{"compound": "(100)-oriented HfF4 surface", "system": "reaction Hf* + F* + Ga(NMe2)3(g) → Hf(NMe2)* + GaF(NMe2)2(g) at a top Hf atom (originally bonded to 6 F), 1.52 nm² surface cell", "method": "HSE06-D3(BJ)//r²SCAN+rVV10", "remark": "not checked against measurements", "reaction energy of the ligand's uptake [eV]": -0.06}
{"compound": "(10-14)-oriented NiCl2 surface", "system": "reaction Ni(NH3)* + NH3(g) → Ni(NH3)2* at a top Ni atom (originally bonded to 5 Cl), 1.44 nm² surface cell", "method": "HSE06-D3(BJ)//r²SCAN+rVV10", "remark": "not checked against measurements", "reaction energy of the ligand's uptake [eV]": -0.72}
{"compound": "amorphous Al2O3 (7.2 F nm⁻²)", "system": "reaction Al(C2H5)2* + F* + C2H6(g) → Al(C2H5)3* + HF(g) at a top Al atom (originally bonded to 2 O and 2 F), 1.11 nm² surface cell", "method": "r²SCAN+rVV10", "remark": "not checked against measurements; a state may be metastable; one patch of a glass that a learned potential made; the surface is metastable, as it has a lower form", "reaction energy of the ligand's uptake [eV]": 3.57}
{"compound": "α-AlF3(01-12), five-coordinated site", "system": "reaction Al* + F* + Sn(acac)2(g) → Al(acac)* + SnF(acac)(g) at a top Al atom (originally bonded to 5 F), 1.92 nm² surface cell", "method": "HSE06-D3(BJ)//r²SCAN+rVV10", "remark": "not checked against measurements", "reaction energy of the ligand's uptake [eV]": -1.43}
{"compound": "fluorinated (111)-oriented slab of bixbyite Y2O3 with 3.1 × 10¹⁴ fluorine atoms per cm²", "system": "reaction Y(acac)* + F* + Sn(acac)2(g) → Y(acac)2* + SnF(acac)(g) at a top Y atom (originally bonded to 3 O and 3 F), 1.94 nm² surface cell", "method": "RPBE//r²SCAN+rVV10", "remark": "not checked against measurements; a state may be metastable", "reaction energy of the ligand's uptake [eV]": 0.91}
{"compound": "bare m-HfO2(-111) surface", "system": "reaction Hf* + H(Me2amd)(g) → Hf(Me2amd)* + H* (on O) (Me2amd = N,N'-dimethylacetamidinate) at a top Hf atom (originally bonded to 6 O), 1.31 nm² surface cell", "method": "ωB97M-V//r²SCAN+rVV10", "remark": "not checked against measurements", "reaction energy of the ligand's uptake [eV]": -2.41}
{"compound": "HfF4(100) with one added HfF4 unit", "system": "reaction HfCl3* + F* + SiCl4(g) → HfCl4* + SiFCl3(g) at the added Hf atom (originally bonded to 6 F), 1.52 nm² cell", "method": "ωB97M-V//r²SCAN+rVV10", "remark": "not checked against measurements; a state may be metastable", "reaction energy of the ligand's uptake [eV]": -0.16}
{"compound": "ScF3(100) at its fivefold site", "system": "reaction Sc* + F* + Hacac(g) → Sc(acac)* + HF(g) at a top Sc atom (originally bonded to 5 F), 1.62 nm² surface cell", "method": "ωB97M-V//r²SCAN+rVV10", "remark": "not checked against measurements", "reaction energy of the ligand's uptake [eV]": -0.99}
{"compound": "ZrF4 (amorphous)", "system": "reaction ZrCl3* + F* + SiCl4(g) → ZrCl4* + SiFCl3(g) at a top Zr atom (originally bonded to 6 F), 1.39 nm² surface cell", "method": "RPBE//r²SCAN+rVV10", "remark": "not checked against measurements; a state may be metastable; one site of one small amorphous model", "reaction energy of the ligand's uptake [eV]": 0.42}
{"compound": "(001)-oriented SnF4 surface", "system": "reaction Sn(hfac)3* + F* + Hhfac(g) → Sn(hfac)4* + HF(g) at a top Sn atom (originally bonded to 6 F), 1.65 nm² surface cell", "method": "rev-vdW-DF2//r²SCAN+rVV10", "remark": "not checked against measurements; a state may be metastable; crowded by its periodic images", "reaction energy of the ligand's uptake [eV]": 1.04}
{"compound": "fluorinated (10-10) facet of wurtzite-phase ZnO carrying 11.9 F per square nanometre", "system": "reaction Zn(C2H5)* + F* + C2H6(g) → Zn(C2H5)2* + HF(g) at a top Zn atom (originally bonded to 4 F and 1 O), 1.34 nm² surface cell", "method": "ωB97M-V//r²SCAN+rVV10", "remark": "not checked against measurements; a state may be metastable; the surface is metastable, as it has a lower form", "reaction energy of the ligand's uptake [eV]": 1.73}
{"compound": "bare m-HfO2(-111) surface", "system": "reaction Hf(HCOO)* + HCOOH(g) → Hf(HCOO)2* + H* (on O) at a top Hf atom (originally bonded to 6 O), 1.31 nm² surface cell", "method": "RPBE//r²SCAN+rVV10", "remark": "not checked against measurements; a state may be metastable", "reaction energy of the ligand's uptake [eV]": -0.51}
{"compound": "fluorinated (111)-oriented slab of bixbyite In2O3 with 3.4 × 10¹⁴ fluorine atoms per cm²", "system": "reaction In* + F* + H2(g) → InH* + HF(g) at a top In atom (originally bonded to 3 O and 3 F), 1.78 nm² surface cell", "method": "RPBE//r²SCAN+rVV10", "remark": "not checked against measurements; a state may be metastable", "reaction energy of the ligand's uptake [eV]": 1.26}
{"compound": "fluorinated β-Ga2O3(010) with 11.6 F/nm²", "system": "reaction Ga(OCH3)2* + F* + CH3OH(g) → Ga(OCH3)3* + HF(g) at a top Ga atom (originally bonded to 3 F and 2 O), 1.37 nm² surface cell", "method": "r²SCAN+rVV10", "remark": "not checked against measurements; a state may be metastable; the surface is metastable, as it has a lower form", "reaction energy of the ligand's uptake [eV]": 0.12}
{"compound": "CuCl(110)", "system": "reaction Cu* + Cl* + NH3(g) → Cu(NH2)* + HCl(g) at a top Cu atom (originally bonded to 3 Cl), 1.60 nm² cell", "method": "RPBE//r²SCAN+rVV10", "remark": "not checked against measurements; the whole slab distorted, so it may not be the real surface", "reaction energy of the ligand's uptake [eV]": 0.69}
{"compound": "bare rutile SnO2(110)", "system": "reaction Sn* + Hacnac(g) → Sn(acnac)* + H* (on O) (acnac = 4-iminopent-2-en-2-olate) at a top Sn atom (originally bonded to 5 O), 1.29 nm² cell", "method": "r²SCAN+rVV10", "remark": "not checked against measurements; sensitive to the slab's thickness", "reaction energy of the ligand's uptake [eV]": -3.12}
{"compound": "(100) face of ZnCl2 in the δ phase", "system": "reaction Zn* + N2H4(g) → Zn(N2H4)* at a top Zn atom (originally bonded to 4 Cl), 1.82 nm² surface cell", "method": "r²SCAN+rVV10", "remark": "not checked against measurements", "reaction energy of the ligand's uptake [eV]": -0.93}
{"compound": "MgCl2(10-14)", "system": "reaction Mg* + N2H4(g) → Mg(N2H4)* at a top Mg atom (originally bonded to 5 Cl), 1.56 nm² cell", "method": "r²SCAN+rVV10", "remark": "not checked against measurements", "reaction energy of the ligand's uptake [eV]": -1.20}
{"compound": "(110)-oriented ZnF2 surface", "system": "reaction Zn(C2H5)* + F* + C2H6(g) → Zn(C2H5)2* + HF(g) at a top Zn atom (originally bonded to 5 F), 1.65 nm² surface cell", "method": "RPBE//r²SCAN+rVV10", "remark": "not checked against measurements; a state may be metastable", "reaction energy of the ligand's uptake [eV]": 2.00}
{"compound": "amorphous AlOF", "system": "reaction AlBr* + F* + HBr(g) → AlBr2* + HF(g) at a top Al atom (originally bonded to 4 F and 2 O), in a rebuilt form of the surface, 1.39 nm² cell", "method": "ωB97M-V//r²SCAN+rVV10", "remark": "not checked against measurements; a state may be metastable; one site of one small amorphous model", "reaction energy of the ligand's uptake [eV]": 0.47}
{"compound": "Cu(111) with an adatom", "system": "reaction Cu* + Hhfac(g) → Cu(hfac)* + 0.5 H2(g) at the added Cu atom (originally bonded to 3 Cu), 1.37 nm² cell", "method": "RPBE//r²SCAN+rVV10", "remark": "not checked against measurements", "reaction energy of the ligand's uptake [eV]": -0.12}
{"compound": "GaF3 (amorphous)", "system": "reaction Ga* + F* + Hacac(g) → Ga(acac)* + HF(g) at a top Ga atom (originally bonded to 5 F), 1.39 nm² surface cell", "method": "ωB97M-V//r²SCAN+rVV10", "remark": "not checked against measurements; one site of one small amorphous model", "reaction energy of the ligand's uptake [eV]": -1.04}
{"compound": "LaF3(0001)", "system": "reaction La(CO)* + CO(g) → La(CO)2* at a top La atom (originally bonded to 9 F), 1.33 nm² cell", "method": "RPBE//r²SCAN+rVV10", "remark": "not checked against measurements; a state may be metastable", "reaction energy of the ligand's uptake [eV]": 3.31}
{"compound": "(10-14)-oriented CoCl2 surface", "system": "reaction Co* + Cl* + CH4(g) → Co(CH3)* + HCl(g) at a top Co atom (originally bonded to 5 Cl), 1.49 nm² surface cell", "method": "ωB97M-V//r²SCAN+rVV10", "remark": "not checked against measurements; another spin state is close in energy", "reaction energy of the ligand's uptake [eV]": 2.52}
{"compound": "bare m-ZrO2(-111) surface", "system": "reaction Zr* + Hdmae(g) → Zr(dmae)* + H* (on O) (dmae = 2-dimethylaminoethoxide) at a top Zr atom (originally bonded to 6 O), 1.33 nm² surface cell", "method": "ωB97M-V//r²SCAN+rVV10", "remark": "not checked against measurements", "reaction energy of the ligand's uptake [eV]": -2.86}
{"compound": "YF3(010)", "system": "reaction Y* + F* + Hacac(g) → Y(acac)* + HF(g) at a top Y atom (originally bonded to 8 F), 1.66 nm² cell", "method": "HSE06-D3(BJ)//r²SCAN+rVV10", "remark": "not checked against measurements", "reaction energy of the ligand's uptake [eV]": -0.16}
{"compound": "(110)-oriented NiF2 surface", "system": "reaction Ni* + F* + Al(CH3)3(g) → Ni(CH3)* + AlF(CH3)2(g) at a top Ni atom (originally bonded to 5 F), 1.20 nm² surface cell", "method": "ωB97M-V//r²SCAN+rVV10", "remark": "not checked against measurements", "reaction energy of the ligand's uptake [eV]": 0.22}